Computed values

According to DFT (r2SCAN), Zr6Ta3IrRh2 (Cmmm) has a mean distance from Ir to its 8 nearest neighbours of 2.847 Å.

According to DFT (r2SCAN), orthorhombic Ti₃Ru₃IrRh₂Al₃ (Imm2, No. 44) has a mean distance from Ir to its 8 nearest neighbours of 2.623 Å.